AM05 gives monoclinic ZnAuAg3 in Cm (Cm order with 100% unlike pairs) a computed band gap of 0.00 eV.